{"compound": "Fm-3m NbN(100) on P-3m1 BaMg2P2(0001)", "method": "r²SCAN+rVV10", "minimum distance across the interface d_min [angstrom]": 2.16, "interface dipole (ID) [eV]": 0.315}
{"compound": "AuSn4 (010) on a BiO2 (11-1) substrate", "method": "r²SCAN+rVV10", "minimum distance across the interface d_min [angstrom]": 1.96, "interface dipole (ID) [eV]": -0.687}
{"compound": "P63/mmc Mg(0001) on Fm-3m BaSe(100)", "method": "r²SCAN+rVV10", "minimum distance across the interface d_min [angstrom]": 2.73, "interface dipole (ID) [eV]": 1.15}
{"compound": "MnPt (001) on a CsCl (100) substrate", "method": "r²SCAN+rVV10", "minimum distance across the interface d_min [angstrom]": 2.62}
{"compound": "Pd (110) on a CaP (10-10) substrate", "method": "r²SCAN+rVV10", "minimum distance across the interface d_min [angstrom]": 2.29, "interface dipole (ID) [eV]": 2.00}
{"compound": "R-3m PtCoO2(0001) on C2/m In2Ge2O7(010)", "method": "r²SCAN+rVV10", "minimum distance across the interface d_min [angstrom]": 2.03, "interface dipole (ID) [eV]": 0.167}
{"compound": "Co2FeAl (110) on a SrTiO3 (110) substrate", "method": "r²SCAN+rVV10", "minimum distance across the interface d_min [angstrom]": 1.89, "interface dipole (ID) [eV]": 0.840}
{"compound": "SiTe2 (0001) on an AgAlO2 (11-20) substrate", "method": "r²SCAN+rVV10", "minimum distance across the interface d_min [angstrom]": 2.93, "interface dipole (ID) [eV]": -0.189}
{"compound": "IrGe (001) on a ferroelectric orthorhombic HfO2 (100) substrate", "method": "r²SCAN+rVV10", "minimum distance across the interface d_min [angstrom]": 1.89, "interface dipole (ID) [eV]": 0.128}
{"compound": "HfW2 (100) on a MnSe (100) substrate", "method": "r²SCAN+rVV10", "minimum distance across the interface d_min [angstrom]": 2.64, "interface dipole (ID) [eV]": 0.302}
{"compound": "BaZrN2 (001) on a Si (100) substrate", "method": "r²SCAN+rVV10", "minimum distance across the interface d_min [angstrom]": 1.71, "interface dipole (ID) [eV]": -2.67}
{"compound": "Ho (10-11) on an AgCd2GaS4 (100) substrate", "method": "r²SCAN+rVV10", "minimum distance across the interface d_min [angstrom]": 2.63, "interface dipole (ID) [eV]": -1.13}
{"compound": "LaB6 (111) on an Al4CO4 (110) substrate", "method": "r²SCAN+rVV10", "minimum distance across the interface d_min [angstrom]": 1.52, "interface dipole (ID) [eV]": -0.963}
{"compound": "TaB (001) on a SrTe (100) substrate, fit 2", "method": "r²SCAN+rVV10", "minimum distance across the interface d_min [angstrom]": 2.93, "interface dipole (ID) [eV]": 0.942}
{"compound": "TaMoN (001) on a SrSe (100) substrate", "method": "r²SCAN+rVV10", "minimum distance across the interface d_min [angstrom]": 2.97, "interface dipole (ID) [eV]": 0.745}
{"compound": "Pt (111) on a ZrTe (10-11) substrate", "method": "r²SCAN+rVV10", "minimum distance across the interface d_min [angstrom]": 2.55, "Φ(Pt) − Φ(ZrTe) [eV]": 2.65}
{"compound": "P4/mmm TiAl(110) on I4mm Pb2ZrTiO6(110) [perovskite (100)]", "method": "r²SCAN+rVV10", "minimum distance across the interface d_min [angstrom]": 1.89, "interface dipole (ID) [eV]": 1.54}
{"compound": "Ta3AlC2 (0001) on a KLaTe2 (0001) substrate", "method": "r²SCAN+rVV10", "minimum distance across the interface d_min [angstrom]": 3.38, "interface dipole (ID) [eV]": 2.41}
{"compound": "SrGeO3 (10-1) on a SiO2 (001) (I-42d) substrate, fit 2", "method": "r²SCAN+rVV10", "minimum distance across the interface d_min [angstrom]": 1.62, "interface dipole (ID) [eV]": -2.28}
{"compound": "MnAs (10-11) on a GaSe (0001) (P63/mmc) substrate", "method": "r²SCAN+rVV10", "minimum distance across the interface d_min [angstrom]": 2.58, "interface dipole (ID) [eV]": -1.36}
{"compound": "P21212 Pd7Se4(010) on P21/m HfS3(001)", "method": "r²SCAN+rVV10", "minimum distance across the interface d_min [angstrom]": 2.31, "interface dipole (ID) [eV]": -0.506}
{"compound": "TiRu (110) on a CaTiO3 (001) substrate, fit 2", "method": "r²SCAN+rVV10", "minimum distance across the interface d_min [angstrom]": 1.92, "interface dipole (ID) [eV]": 0.897}
{"compound": "CrB (010) on a MgTiO3 (10-14) substrate", "method": "r²SCAN+rVV10", "minimum distance across the interface d_min [angstrom]": 1.86, "interface dipole (ID) [eV]": 0.0567}
{"compound": "YPd3 (100) on a NiO (100) substrate", "method": "r²SCAN+rVV10", "minimum distance across the interface d_min [angstrom]": 2.26, "interface dipole (ID) [eV]": -0.129}
{"compound": "NbAs2 (20-1) on a LuTaO4 (11-1) substrate", "method": "r²SCAN+rVV10", "minimum distance across the interface d_min [angstrom]": 1.96, "interface dipole (ID) [eV]": 0.455}
{"compound": "TiGe2 (010) on an AlPO4 (0001) substrate", "method": "r²SCAN+rVV10", "minimum distance across the interface d_min [angstrom]": 1.95, "interface dipole (ID) [eV]": -1.94}
{"compound": "YH2 (111) on a tetragonal HfO2 (101) substrate", "method": "r²SCAN+rVV10", "minimum distance across the interface d_min [angstrom]": 2.09, "interface dipole (ID) [eV]": -0.543}
{"compound": "Cu2GeTe3 (121) on a hexagonal MoS2 (0001) substrate", "method": "r²SCAN+rVV10", "minimum distance across the interface d_min [angstrom]": 3.29, "interface dipole (ID) [eV]": -0.132}
{"compound": "Ta2B (101) on a Bi2Se3 (0001) substrate", "method": "r²SCAN+rVV10", "minimum distance across the interface d_min [angstrom]": 2.50, "interface dipole (ID) [eV]": -1.56}
{"compound": "Ba3Nb2O8 (0001) on a Si (111) substrate", "method": "r²SCAN+rVV10", "minimum distance across the interface d_min [angstrom]": 3.47}
{"compound": "HfIr3 (111) on a NaScO2 (0001) substrate", "method": "r²SCAN+rVV10", "minimum distance across the interface d_min [angstrom]": 2.93, "interface dipole (ID) [eV]": 2.89}
{"compound": "ErAs (100) on a PbSe (110) substrate, fit 3", "method": "r²SCAN+rVV10", "minimum distance across the interface d_min [angstrom]": 2.92, "interface dipole (ID) [eV]": 0.00436}